First-principles data

Within a learned potential, which relaxed it where DFT didn't, B<sub>5</sub>IrSc<sub>2</sub>Ti<sub>2</sub> [Cmcm] is found to have a MLIP-optimized volume of 11.24 Å³/atom, an E<sub>form</sub> (relaxed and evaluated with an ML potential) of -0.936 eV atom⁻¹ and an energy above the hull after geometry optimization with a machine-learning force field alone of 59 meV per atom.
Hg<sub>2</sub>O [Pccn] was studied in the learned potential PET-MAD, at its own relaxed structure and not DFT's, where its MLIP-optimized volume equals 21.55 Å³/atom, its E<sub>form</sub> (relaxed and evaluated with an ML potential) equals -0.241 eV atom⁻¹ and its energy above the hull after geometry optimization with a machine-learning force field alone equals 29 meV per atom.
AgKO<sub>2</sub> [Cmcm] was studied in the learned potential PET-MAD, at its own relaxed structure and not DFT's, where its MLIP-optimized volume equals 18.62 Å³/atom, its E<sub>form</sub> (relaxed and evaluated with an ML potential) equals -0.786 eV atom⁻¹ and its energy above the hull after geometry optimization with a machine-learning force field alone equals 12 meV per atom.
Within a learned potential, which relaxed it where DFT didn't, Mn2IrGaB [P4/mmm] is found to have a MLIP-optimized volume of 12.94 Å³/atom, an E<sub>form</sub> (relaxed and evaluated with an ML potential) of -0.129 eV atom⁻¹ and an energy above the hull after geometry optimization with a machine-learning force field alone of 284 meV per atom.